Computed values

4H-SiC (P63mc), Ga on Si's site next to Mg on Si's site, 4H polytype, charge 0, spin 3/2, on the hexagonal site of Si and the quasi-cubic site of Si, about Cs symmetry, nucleus: C with 2 Si at 1.82 Å, 1 Ga at 1.99 Å and 1 Mg at 2.08 Å, with the most spin / PBEsol on HSE06 geometries / isotropic ¹³C hyperfine coupling a: 9.95 MHz / axial ¹³C hyperfine coupling b (A∥ = a + 2b): 12.1 MHz / net spin on the atom (in its Voronoi cell): 0.458 electrons
diamond (C), substitutional technetium atom (Tc_C), charge +1, spin 1, about Td symmetry, nucleus: C with 4 C at 1.51 to 1.56 Å, 2.58 Å from the atom with the most spin, mean of 12 alike / r²SCAN on HSE06 geometries (remark: in a test radical the isotropic part was over 25% off the all-electron value) / isotropic ¹³C hyperfine coupling a: 18.5 MHz / axial ¹³C hyperfine coupling b (A∥ = a + 2b): 2.13 MHz